Computed values

compound, symmetry, system, functional, calculated bandgap [eV]
carbon dioxide, P4₂/mnm, P = 6 GPa, rSCAN, 7.22